Simulation summary

the aqueous cleavage of the Si-Si bond of Si(OH)2-Si on an edge of a ten-atom cage cut from silicon and capped with H, as on a (100) face (a cluster model of silicon) by acid hydrolysis with H3O⁺ (direct mechanism with no adduct intermediate, 3 additional explicit waters, etchant concentration 1 mol/L) was studied in ωB97M-V/SMD//B3LYP-D4 (remark: this method missed its lab check; probably too high, as the hydronium must stay beside the bond), where its electronic energy of the reactant complex relative to the isolated reactants equals -41.9 kJ/mol, its electronic energy of the first transition state relative to the separated reactants (Si-O forms, Si-Si breaks and H transfer) equals 45.4 kJ/mol, its electronic energy of the post-cleavage intermediate (new group on the central atom) minus the sum of the electronic energies of the isolated reactants equals 39.9 kJ/mol, its electronic energy of the second saddle point (2 H transferred) relative to the separated-reactant asymptote equals 48.5 kJ/mol and its ΔE_elec of the product complex vs. separated reactants equals -114.5 kJ/mol.
F trapped at a vacancy of Ni in Al₃Ni₂ (P3̄m1) (F adjacent to 2 Al) was studied in RPBE on rescaled r²SCAN geometries (remark: not checked against measurements), where its vacancy trapping energy of interstitial fluorine neglecting zero-point energy (positive when trapping is favorable) equals 0.93 eV and its Eb(F–vacancy) for interstitial F (positive = bound, incl. r²SCAN ZPE) equals 0.93 eV.
a P vacancy with added F near the interface of Al2O3 on In-terminated InP(001) (2.0 Å into the InP from interface 1, the upper cation-terminated (001) face of InP against Al2O3) was studied in r2SCAN (remark: one site in one model; one charge is only metastable; includes a wider rearrangement of the stack; its depth differs with its charge; the same calculation in HSE06 missed its lab check), where its +1/0 trap level above the InP valence band edge equals -0.18 eV, its 0/-1 trap level above the InP valence band edge equals 1.56 eV and its 0/-2 trap level above the InP valence band edge equals 1.52 eV.
Within HSE06 on r²SCAN+rVV10 geometries, strontium and zirconium co-doped AlN, rocksalt phase, at 4.17% and 4.17% of the cation sites, respectively (relaxed lattice parameters and positions (zero stress), one Al₄₄Sr₂Zr₂N₄₈ SQS, no configurational averaging) (remark: the same calculation in r2SCAN+rVV10 missed its lab check) is found to have a ΔE vs. wurtzite (B4) of 355.9 meV per formula unit.
ScPtGa (Pnma) ((001) top surface, current along [010], single crystal with fully diffuse surfaces) was studied in r²SCAN + a Boltzmann size-effect model (remark: not checked against measurements; its bulk resistivity comes from a calculation that missed its lab check), where its 295 K resistivity of a square nanowire, 5 nm × 5 nm cross-section equals 51.0 μΩ cm, its 295 K resistivity of a square nanowire, 10 nm × 10 nm cross-section equals 38.7 μΩ cm and its 295 K resistivity of a square nanowire, 20 nm × 20 nm cross-section equals 32.7 μΩ cm.
Within r2SCAN, an interstitial B atom in tungsten (Pm3̄n) (preferred site, B with 7 W nearest neighbors, B₂H₆ as B source and H₂ as by-product) (remark: this method missed its lab check on heats of solution) is found to have a solution energy E_sol excluding zero-point energy of 2.01 eV and a solution energy E_sol including zero-point energy of 1.69 eV.
Within HSE06-D3(BJ)//r²SCAN+rVV10 with a ωB97M-V cluster correction, the reaction O-H* + Si2Cl6 → O-Si(SiCl3)Cl2* + HCl (first ligand exchange; SiCl3 = trichlorosilyl) on OH- and H-passivated Si(100)-2×1 with one of each per dimer, lined up on opposite sides of the dimer row (1.18 nm² surface cell) (remark: not checked against measurements) is found to have a reactant Ead (negative for exothermic adsorption) of -0.78 eV, an E_rxn (non-interacting reactants to non-interacting products) of -0.85 eV, a reaction energy ΔEr before product desorption, referenced to the separated reactants of -0.94 eV and a ΔE_des (gaseous product) of 0.09 eV.
An In atom (with a share of the trapped electrons; neighbours O at 2.13, 2.17, 2.27 and 2.36 Å; nearest metal Zn at 2.61 Å; 5.11 Å from the defect) at an O vacancy holding one H (charge -1; as H on metal; the missing O was bonded to 1 Ga and 2 Zn; nearest metals Ga at 1.8 Å, Zn at 1.9 Å, Zn at 2.5 Å, Ga at 2.9 Å and Zn at 3.4 Å) in a-InGaZnO (In:Ga:Zn = 1:3:6) was studied in r2SCAN (remark: not checked against measurements; a learned potential made the glass; it may ionize in a larger cell; metals trap two of the electrons, and in HSE06 such forms are almost never as stable as charge +1; without the cell's charged background, about 0.2 eV higher per unit of positive charge; with the core hole its sign may differ), where its initial-state In 1s core-level binding energy shift relative to the In average in the defect-free film equals -0.21 eV and its In 1s binding energy shift without final-state effects, relative to the same atom in the absence of the defect equals -0.14 eV.
A Cl atom (bonded to Ti of the surface) of the adsorbed product of the step TiCl4 → TiCl3* + Cl* on bare TiN (100) substrate (adsorption density 0.86 nm⁻²) was studied in r²SCAN ΔSCF on r²SCAN+rVV10 geometries (remark: its lab check passed, but had no case like this; not fully relaxed in its magnetic state; the product may have lower forms), where its binding energy of the Cl 2p3/2 photoemission line (zero at the Fermi level, calibrated using one measured line) equals 197.95 eV.
Within r²SCAN+rVV10, a freestanding (110)-oriented film of rocksalt GaN (Fm-3m, 10 cation layers thick) (2×2 lateral supercell (A = 50 Å²), top and bottom surfaces each carrying 5 H₂O) (remark: this method missed its lab check) is found to have a surface energy σ (mean of both faces, relative to the crystal and free H2O at 0 K) of -2.4 J/m2.
Within HSE06 ΔSCF on r²SCAN+rVV10 geometries, a C atom (in C9H24N3Zr; bonded to 2 H, N and C; one of 3 alike) of the adsorbed product of the step O-H* + Zr(NEtMe)4 → O-Zr(NEtMe)3* + HNEtMe on amorphous Ta₂O₅ surface at a coverage of 4.7 OH per nm² (adsorption density 0.79 nm⁻²) (remark: its lab check passed, but had no case like this; one small patch, and a learned potential made the glass; the surface is metastable, as it has a lower form; the product may have lower forms) is found to have a C 1s binding energy (referenced to the vacuum level of the adsorbate-free surface, calibrated to one measured line) of 290.11 eV.
An O atom (neighbours Ga at 1.87 Å (which has 4 O), In at 2.18 Å (5 O), In at 2.26 Å (3 O), In at 2.34 Å (6 O); 2.45 Å from the defect) at an O vacancy (charge 0; the missing O was bonded to 2 In and 1 Ga; nearest metals In at 1.4 Å, Ga at 1.8 Å, In at 2.9 Å, In at 3.3 Å and Zn at 3.5 Å) in a-InGaZnO (In:Ga:Zn = 3:1:1) was studied in LAK on r²SCAN geometries (remark: such values missed their lab check; a learned potential made the glass; includes a lasting rearrangement of the glass), where its nuclear quadrupole coupling constant C_Q of ¹⁷O equals 2.64 MHz and its asymmetry parameter of the nuclear quadrupole interaction equals 0.52.
A substitutional N impurity at the O site complexed with a substitutional N impurity at the O site in IGZO (P2/m) (Ga and Zn ordered in rows, charge -1, spin 1/2, on the O site with 2 Ga and 2 Zn at a mean 2.03 Å and the O site with 2 Ga and 2 Zn at a mean 2.03 Å, about C1 symmetry, nucleus: O with 2 Ga at 1.87 to 2.19 Å and 2 Zn at 1.97 Å, 2.77 Å from the atom with the most spin) was studied in r²SCAN on HSE06 geometries (remark: in a test radical the isotropic part was over 25% off the all-electron value), where its isotropic part of the ¹⁷O hyperfine tensor equals -13.6 MHz and its ¹⁷O dipolar hyperfine coupling T (A∥ = a_iso + 2T) equals -5.96 MHz.
Within vdW-DF2, the Hacac(enol)/clean IrO₂(110) adsorption system (molecular adsorption, coverage 0.83 nm⁻²) (remark: the thin slab distorts; at best metastable, as a reacted form is lower in r2SCAN+rVV10) is found to have a min. d(C–Ir), adsorbate C to surface Ir of 2.15 Å.
Within one-shot HSE06 on r²SCAN+rVV10 orbitals and geometries, an unsupported (100) slab of rutile SnO₂ (space group P42/mnm) containing 6 cation layers (2 O per face swapped for 2 F each, both faces, 2×1 cell of area 30 Å²) (remark: not checked against measurements; the k-mesh can miss a band edge) is found to have an ionisation energy (mean of both faces) of 10.78 eV, a mean electron affinity of the two faces of 7.45 eV and a calculated band gap (counting any surface states) of 3.3 eV.
Within rev-vdW-DF2, CF₃CO adsorbed on the Rh(100) surface is found to have a minimum bond length from adsorbed-species oxygen to surface rhodium of 2.12 Å, a minimum bond length from adsorbed-species carbon to surface rhodium of 2.05 Å, an O–C bond distance in the adsorbate of 1.36 Å, a C–C bond length in the adsorbate of 1.53 Å and a C–F bond distance in the adsorbate of 1.35 Å.
Si:Hf₀.₅Zr₀.₅O₂, monoclinic P21/c, with Si on 6.25% of cation sites and uncompensated V_O on 1.56% of O sites (relaxed lattice parameters and positions (zero stress), one Hf₁₅Zr₁₅Si₂O₆₃ SQS, no configurational averaging) was studied in HSE06 on r²SCAN+rVV10 geometries (remark: not checked against measurements), where its energy referenced to the polar Pca21 structure equals -61.0 meV per formula unit.
gaseous CHF2CF2 (name: 1,1,2,2-tetrafluoroethyl radical) was studied in binary-encounter-Bethe (BEB) theory on G0W0 levels//ωB97X-D3(BJ) (remark: not checked against measurements), where its ⟨σ_ion v⟩ for Maxwellian electrons at kT_e = 2 eV equals 4e-17 m³/s, its ⟨σ_ion v⟩ for Maxwellian electrons at kT_e = 3 eV equals 4.5e-16 m³/s, its ⟨σ_ion v⟩ for Maxwellian electrons at kT_e = 5 eV equals 4.3e-15 m³/s and its ⟨σ_ion v⟩ for Maxwellian electrons at kT_e = 10 eV equals 3.3e-14 m³/s.
An O atom (bonded to H and C, and to La of the surface; donating an H bond to O) of intact adsorbed iPrOH on clean hexagonal La₂O₃(0001) (adsorption density 0.83 nm⁻²) was studied in PBEsol ΔSCF on r²SCAN+rVV10 geometries (remark: not checked against measurements; a little less sure, as it converged slowly), where its O 1s CLS relative to the O bonded to H and C in gas-phase isopropanol (iPrOH) equals -1.84 eV.
W on Hf's site in HfO2 (Pca21) (net spin 3 μB at charge -1 and 2 μB at charge -2) was studied in r2SCAN (remark: one charge is never the lowest (negative U); such energies were too low in their lab check), where its optical ionization energy (vertical) for electron detrapping from charge -2 equals 2.04 eV and its classical (Franck-Condon) emission energy for radiative hole capture at charge -2 equals 2.90 eV.
Within PBE0-D3(BJ) on r²SCAN+rVV10 geometries, the reaction Hf-O + NH3 → Hf-NH2 + H-O of one molecule with one Hf-O bond in amorphous phase of La₂Hf₂O₇ (at one typical bond) (remark: barely checked against measurements; a learned potential made the glass; probably about 0.2 eV too low, to judge by coupled cluster on molecules; the search is unsure in glasses with a metal; the attacked bond doesn't fully break) is found to have a TS energy (relative to the isolated molecule and bare glass) of 2.15 eV.
A substitutional Al impurity at the Si site complexed with a substitutional Al impurity at the Si site in sinoite (disilicon dinitride oxide) (charge +1, spin 3/2, about C1 symmetry, nucleus: N with 2 Si at 1.77 Å and 1 Al at 1.90 Å, 2.88 Å from the atom with the most spin) was studied in HSE06, where its principal component of A(¹⁴N) with the smallest absolute value equals -3.98 MHz, its intermediate-magnitude principal value of the ¹⁴N hyperfine tensor equals -4.09 MHz, its largest-magnitude principal component of the nitrogen-14 hyperfine interaction equals 32.6 MHz and its core-polarization contribution to the ¹⁴N isotropic hyperfine coupling constant equals -12.0 MHz.
Within ωB97M-V/SMD//B3LYP-D4, W-O bond breaking by HF₂⁻(aq) in WO₃ modeled as a WO₂(OH)-OWO₂OH cluster (plus 2 explicit H2O, etchant conc. 1 M, route beginning with attachment of the incoming group to the metal) (remark: this method missed its lab check; includes the metal's uptake of water; the metal may hold too few waters; forms with a further bridge, which can be much lower, were left out) is found to have a relative Gibbs energy of the pre-reactive complex (25 °C, separated reactants as zero) of -46.8 kJ/mol, a ΔG of TS1 for W-F bond formation at 25 °C with respect to the separate reactants of -35.2 kJ/mol, a Gibbs free energy of the first intermediate (bond intact, new non-water ligand on the metal) relative to the separated reactants at 25 °C of -63.8 kJ/mol, a G_rel of the second TS (H transfer and W–F bond formation, 25 °C, zero at the isolated reactants) of -52.0 kJ/mol, a G(INT2) − G(separated reactants) at 25 °C (bond intact, new non-aqua ligand on the metal) of -97.7 kJ/mol and a relative free energy of the product complex (PC) at 25 °C, with the sum of the isolated reactants set to zero of -71.8 kJ/mol.
An O atom (bonded to 2 In and 1 Ga; to 1 In and 2 Ga without the defect; 2.62 Å from the defect) at interstitial H (charge -1; as a hydroxyl; nearest metals In at 2.6 Å, In at 2.6 Å, In at 2.7 Å, In at 2.7 Å and In at 3.1 Å) in non-crystalline In-Ga oxide of metal composition In:Ga = 3:1 was studied in HSE06 on r²SCAN geometries (remark: such values missed their lab check; a learned potential made the glass; metals trap two of the electrons, and in HSE06 such forms are almost never as stable as charge +1; includes a lasting rearrangement of the glass), where its nuclear quadrupole coupling constant C_Q of ¹⁷O equals 5.17 MHz.
A substitutional Si impurity at the B site complexed with a vacancy on the N sublattice in hexagonal boron nitride (at the measured lattice, charge -1, spin 1/2, about C2 symmetry, nucleus: B with 3 N at 1.40 to 1.44 Å, 4.13 Å from the atom with the most spin, mean of 2 alike) was studied in r²SCAN on HSE06 geometries, where its ¹¹B nuclear quadrupole coupling eQV_zz/h equals 3.81 MHz and its local spin population from Voronoi analysis equals 0.007 electrons.
Within PBEsol, Sn at the coincidence interface of Ir(111) with Ti-terminated TiN(111) (one solute atom per 1.02 nm², matched at 16:13 surface cells, rotated by 13.9°, TiN strained by 0.8% and 0.8%) (remark: the same calculation in r2SCAN missed its lab check; an idealized interface, with no sites tried inside the TiN; the conductor would break within itself first) is found to have a solute-induced change in the work of separation per solute atom in the Rice-Wang model, solute on the TiN side after fracture (negative = embrittling) of -1.22 eV.
Vacancy-mediated Sc diffusion in ruthenium aluminide (Pm3̄m) (replacing aluminum, with an aluminum-site vacancy as its partner) was studied in optB86b-vdW on r²SCAN geometries (remark: not checked against measurements; a structure wasn't relaxed in its final electronic state; the vacancy wasn't relaxed in its final electronic state; in the lowest pair an atom of Ru has filled the Al vacancy and left its own site empty), where its vacancy–solute binding energy, positive for attraction equals 0.14 eV.
Within PBEsol + non-self-consistent spin-orbit coupling on rescaled r²SCAN geometries, ditantalum nitride (P3̄m1) (remark: not checked against measurements) is found to have a bulk Sharvin conductance per unit area in the [101̄0] direction at 300 K of 0.659 ×10¹⁵ S/m².
Within RPBE, a stepped Pt(100) surface with a single Ti adatom at a close-packed step (remark: the same calculation in r2SCAN+rVV10 missed its lab check on metal adatoms; the adatom is metastable, as it's lower once it enters or rearranges the surface) is found to have an adatom adsorption energy at the lower step edge, referenced to the isolated atom (negative if bound) of -7.386 eV.
the conversion of surface-bound CH₃CH₂OH to surface-bound CH₃CHOH and one H adatom on Mo(110) with acac preadsorbed at an areal density of 2.3 nm⁻² (1.75 nm² cell, acac: acetylacetonate) was studied in rev-vdW-DF2 (remark: the layer has a lower arrangement that the search missed), where its transition-state C–H bond length for the bond being broken equals 1.56 Å, its imaginary frequency of the transition state (magnitude, rigid slab) equals 1018 1/cm, its q_Bader(ads) at the TS equals -0.37 e and its ZPE correction to the forward barrier equals -0.19 eV.
gaseous S(NHMe)(NEtMe) (name: (ethylmethylamido)(methylamido)sulfur) was studied in binary-encounter-Bethe (BEB) theory on Hartree-Fock orbitals with an ωB97M-V threshold (remark: not checked against measurements), where its total electron-impact ionization cross section Q_ion(70 eV) equals 18.7 Å², its total electron-impact ionization cross section Q_ion(100 eV) equals 18.2 Å², its total electron-impact ionization cross section Q_ion(200 eV) equals 14.4 Å², its total electron-impact ionization cross section Q_ion(500 eV) equals 8.45 Å² and its total electron-impact ionization cross section Q_ion(1000 eV) equals 5.11 Å².
The reaction In(OCH3)* + F* + CH3OH(g) → In(OCH3)2* + HF(g) at a top In atom (originally bonded to 3 O and 3 F) on bixbyite-structure In₂O₃(111) fluorinated to 3.4 F per nm² (surface unit cell of 1.78 nm²) was studied in rev-vdW-DF2//r²SCAN+rVV10 (remark: not checked against measurements), where its energy of reaction for ligand uptake equals 0.08 eV.